DFT results

Task: estimate the r2SCAN+rVV10 result for tin(II) phenylphosphonate (C6H5O3PSn) (space group No. 9).
Answer: B_0 14 GPa

Task: estimate the r2SCAN+rVV10 result for BaB2Se4 (space group No. 66).
Answer: B_0 39 GPa